Calculated properties

Q: What does MS2 give for the (010) surface of Ge2STe in Cm (4.0 Å film)?
A: The electron affinity χ is 4.03 eV.

Task: estimate the DFT (LDA) result for a 2D sheet of Hf₂ZrS₂Se₄ in Cm (number of layers: 2).
Answer: electron affinity χ 5.46 eV

Task: estimate the DFT-PBEsol result for the (001) surface of Sc2GaN3 in I4/mmm (13.2 Å film).
Answer: electron affinity χ 3.31 eV

Task: estimate the PBE+D3(BJ) result for a 2D sheet of Sb₄S₃SeTe₂ in Pm (thickness 1 layer) (remark: doubtful).
Answer: electron affinity χ 4.46 eV

Q: What does DFT (LDA) give for the (112̄0) facet of indium trifluoride (InF₃) in R3̄c (10.8 Å slab)?
A: The electron affinity χ is 7.13 eV.

Task: estimate the DFT-r2SCAN result for GeBi₂Se₂Te₂(101̄1) surface in R3̄m (10.7 Å slab).
Answer: electron affinity χ 4.58 eV

Task: estimate the DFT (LDA) result for ordered InAs₀.₆Sb₀.₄(100) surface in I4̄m2 (8.9 Å slab).
Answer: electron affinity χ 4.18 eV

Q: What does DFT (LDA) give for a 2D sheet of 1T-stannic selenide in P3̄m1 (thickness 1 layer)?
A: The electron affinity χ is 5.47 eV.
Measurements on SnSe2 (P-3m1) find an electron affinity of 5.18 eV (n-type).

Q: What does DFT-HSE06 give for diamond-cubic germanium(001) surface in Fd3̄m (14.4 Å layer with hydrogen surface passivation)?
A: The electron affinity χ is 3.51 eV.

Q: What does DFT-PBEsol give for the (100) surface of InScO3 in C2/m (11.5 Å film)?
A: The electron affinity χ is 4.16 eV.

Q: What does DFT-PBE give for the (101) facet of indium(II) telluride (InTe) in I4/mcm (5.4 Å slab)?
A: The electron affinity χ is 4.06 eV.

Q: What does HSEsol give for a 2D sheet of Janus SnSSe (number of layers: 4) (remark: doubtful: the run may have ended in a false, metastable or unconverged electronic or spin state)?
A: The electron affinity χ is 5.59 eV.

Q: What does DFT-PBE give for CaGaGeH(112̄0) surface in P3m1 (8.3 Å slab)?
A: The electron affinity χ is 3.50 eV.

Q: What does DFT-PBEsol give for InY₂AlN₄(112̄0) surface in P3m1 (5.4 Å slab)?
A: The electron affinity χ is 2.95 eV.

Q: What does DFT (LDA) give for Zn₂HfSnO₆(010) surface in P2₁/c (10.7 Å slab)?
A: The electron affinity χ is 4.57 eV.

Q: What does DFT-HSE06 give for Hg₂Zn₂Se₂TeS(112̄0) surface in R3m (10.7 Å slab)?
A: The electron affinity χ is 4.36 eV.

Task: estimate the PBE+D3(BJ) result for a sheet of Nb2O5 in P21/m (2 layers).
Answer: electron affinity χ 6.42 eV
When Nb2O5 (phase not stated) is measured, the electron affinity is 4.25 eV (from conduction band minimum versus vacuum).

Task: estimate the RPBE result for Al₄SiO₈(001) surface in C2/m (14.8 Å slab).
Answer: electron affinity χ 3.73 eV

Task: estimate the revPBE+D3(BJ) result for the (11-20) surface of Al2PAs in R3m (9.9 Å film).
Answer: electron affinity χ 4.43 eV

Task: estimate the PBE+D3(BJ) result for a 2D sheet of alpha-tin(II) oxide (number of layers: 2).
Answer: electron affinity χ 3.48 eV
When SnO (P4/nmm) is measured, the electron affinity is 3.8 eV (printed film about 4 nm thick, UPS).

Q: What does HSE06@PBE give for the (101̄0) facet of silver monochloride (AgCl) in P6₃mc (14.5 Å slab)?
A: The electron affinity χ is 4.73 eV.
Measurements on AgCl (Fm-3m) find an electron affinity of 3 eV.

Task: estimate the DFT-PBE result for the (010) surface of Cd3Zn2Se4Te in Cm (6.5 Å film).
Answer: electron affinity χ 4.02 eV

Task: estimate the DFT-PBE result for a 2D sheet of CaPb₃I₈ in P3̄m1 (thickness 1 layer).
Answer: electron affinity χ 3.63 eV

Q: What does DFT-HSE06 give for TiGe₂O₆(001) surface in C2 (5.8 Å slab)?
A: The electron affinity χ is 4.09 eV.

Q: What does DFT-r2SCAN give for a 2D sheet of Ga₃Te₂Se (remark: doubtful)?
A: The electron affinity χ is 3.59 eV.

Task: estimate the DFT (LDA) result for a 2D sheet of HfZr₂TiSe₈ in P2/m (thickness 1 layer).
Answer: electron affinity χ 5.55 eV

Task: estimate the DFT-PBEsol result for Y₂HfSiO₇(010) surface in Cm (9.2 Å slab).
Answer: electron affinity χ 1.80 eV

Q: What does PBEsol+D3 give for the (111) facet of dilithium oxide (Li₂O) in Fm3̄m (13.4 Å slab)?
A: The electron affinity χ is 0.91 eV.

Task: estimate the DFT-PBE result for ordered AlP₀.₂As₀.₈(112̄0) surface in R3m (8.0 Å slab).
Answer: electron affinity χ 4.23 eV

Task: estimate the DFT (LDA) result for a 2D sheet of boron nitride (BN) in P6̄m2 (thickness 1 layer).
Answer: electron affinity χ 1.45 eV
As measured, BN (cubic, F-43m) has an electron affinity of -0.3 eV.

Task: estimate the DFT-r2SCAN result for PbSnO₂(112̄0) surface in R3m (7.6 Å slab).
Answer: electron affinity χ 3.20 eV

Q: What does DFT-PBEsol give for ordered Mg₀.₅Zn₀.₅O(110) surface in P4/mmm (6.4 Å slab)?
A: The electron affinity χ is 3.36 eV.